{"compound": "γ-Nb4N3", "space_group": "I4/mmm, no. 139", "system": "-1.5% uniaxial strain along [110]", "method": "r2SCAN meta-GGA", "lattice constant a [Å]": 4.376, "c-axis lattice parameter [Å]": 8.634, "volumetric mass density [g/cm³]": 8.311, "average nearest-neighbor distance [Å]": 2.172, "shortest Nb–neighbor distance in the first coordination shell [Å]": 2.158, "maximum first-shell Nb–neighbour separation r_max [Å]": 2.238, "lab value": "unstrained Nb4N3 (γ, I4/mmm): a = 4.386, c = 8.683 Å; unstrained NbN0.75 (alloy, γ, I4/mmm): density 8.32 g/cm³ (pycnometric)"}
{"compound": "Hf3NbO8", "space_group": "P-4m2", "system": "-1.5% biaxial strain in the (001) plane", "method": "r2SCAN meta-GGA", "lattice constant a [Å]": 3.505, "c-axis lattice parameter [Å]": 10.36, "volumetric mass density [g/cm³]": 9.874, "average nearest-neighbor distance [Å]": 2.030, "shortest Hf–neighbor distance in the first coordination shell [Å]": 2.034, "maximum first-shell Hf–neighbour separation r_max [Å]": 2.035}
{"compound": "tetragonal Au4Ti", "space_group": "I4/m, no. 87", "method": "r2SCAN meta-GGA", "lattice constant a [Å]": 6.535, "c-axis lattice parameter [Å]": 3.970, "volumetric mass density [g/cm³]": 16.37, "average nearest-neighbor distance [Å]": 2.807, "smallest separation between any gold atom and another atom [Å]": 2.798, "lab value": "a = 6.459 Å (NiMo4 type)"}
{"compound": "cubic PbPtSr", "space_group": "P2_13, no. 198", "method": "r2SCAN meta-GGA", "lattice constant a [Å]": 7.120, "volumetric mass density [g/cm³]": 9.016, "average nearest-neighbor distance [Å]": 2.850, "smallest separation between any lead atom and another atom [Å]": 2.694}
{"compound": "rhombohedral Ni7Mo6", "space_group": "R-3m, no. 166", "method": "r2SCAN meta-GGA", "lattice constant a [Å]": 4.718, "c-axis lattice parameter [Å]": 25.58, "volumetric mass density [g/cm³]": 9.968, "average nearest-neighbor distance [Å]": 2.456, "shortest Mo–neighbor distance in the first coordination shell [Å]": 2.413, "maximum first-shell Mo–neighbour separation r_max [Å]": 3.004}
{"compound": "tetragonal Mg4RbSb3", "space_group": "P4/mmm, no. 123", "system": "+0.5% uniaxial strain along [001]", "method": "HSE06 hybrid DFT", "lattice constant a [Å]": 4.710, "c-axis lattice parameter [Å]": 11.37, "volumetric mass density [g/cm³]": 3.607, "average nearest-neighbor distance [Å]": 2.993, "shortest Sb–neighbor distance in the first coordination shell [Å]": 2.818, "maximum first-shell Sb–neighbour separation r_max [Å]": 2.983}
{"compound": "monoclinic Zn2Co2Ce3", "space_group": "C2/m, no. 12", "system": "at 6 GPa", "method": "r2SCAN meta-GGA", "lattice constant a [Å]": 11.01, "unit-cell edge length b [Å]": 3.245, "c-axis lattice parameter [Å]": 7.348, "volumetric mass density [g/cm³]": 8.738, "average nearest-neighbor distance [Å]": 2.520, "shortest Ce–neighbor distance in the first coordination shell [Å]": 2.552}
{"compound": "α-Bi2Se3", "system": "+3% uniaxial strain along [1-100]", "method": "HSE06+D3", "lattice constant a [Å]": 4.220, "c-axis lattice parameter [Å]": 29.18, "volumetric mass density [g/cm³]": 7.387, "average nearest-neighbor distance [Å]": 2.887, "shortest Bi–neighbor distance in the first coordination shell [Å]": 2.840, "maximum first-shell Bi–neighbour separation r_max [Å]": 3.082, "lab value": "unstrained Bi2Se3 (R-3m): a = 4.14 Å, density 7500 kg/m³"}